Computed values

compound, case, functional, remark, lower limit of log10 of the uptake rate on Cu(111) over that on SiO2 (150 °C), lower limit of log10 of the uptake rate on Cu(111) over that on SiO2 (250 °C), upper limit of log10 of the uptake rate on Cu(111) over that on SiO2 (150 °C), upper limit of log10 of the uptake rate on Cu(111) over that on SiO2 (250 °C)
Cu(111) (clean) vs. a-SiO2 (4.1 OH nm⁻²), "initial uptake of methoxo(methyl)bis(methylcyclopentadienyl)hafnium after the inhibitor (dimethylamino)trimethylsilane (100 Pa; a full layer wherever it stays), precursor pressure at the surface 10 Pa", transition-state theory on r2SCAN+rVV10 (no better than guessing on published processes), "this method missed its lab check on sticking probabilities; first steps on ideal surfaces, not a film's selectivity; one patch of a glass that a learned potential made; the limits are for a further step that takes 1 s or no time; the reference surface relaxed to a lower form; the slab has a lower form; this approach missed its lab check on selectivity; uptake on Cu(111) may be too high; uptake on SiO2 is rough", 33.4, 27.0, 38.6, 32.0